DFT results

Compound & Space group & Case & Functional & Remark & Static dielectric constant κ & expt. \\
\hline
InSbS3Se & P1 & - & DFT-PBEsol & doubtful: it relaxed to a cell whose proportions differ from the given one's by over 8% & 14.8 & - \\
Rb2SiF6 & Fm-3m & on the lattice of Cs2SiF6 & DFT-PBEsol & - & 11.5 & - \\
Cs$_2$UO$_2$Cl$_4$ (caesium uranyl chloride) & C2/m & (001) biaxial strain, ε = +0.75% & DFT (r2SCAN) & - & 6.2 & - \\
BN & F-43m & -2% biaxial strain in the (111) plane & DFT-PBEsol & - & 6.7 & unstrained BN (zincblende, F-43m): static permittivity 7.1 \\
beta-trisilicon tetranitride & P6$_3$/m & [0001] axis strained by -2.4%, remaining dimensions unchanged & DFT-PBEsol & - & 8.1 & unstrained Si3N4 (P63/m): static permittivity 7.9 (ceramic, hot-pressed, at 10 GHz) \\
Zn$_3$S$_2$Se & P6$_3$mc & at p = 6 GPa & DFT-PBEsol & - & 8.6 & - \\
Zn$_2$SrCs$_2$S$_4$ & C2/m & - & DFT-PBEsol & - & 10.0 & - \\
Mg$_4$RbPAs$_2$ & P4/mmm & - & DFT-PBEsol & doubtful & 14.8 & - \\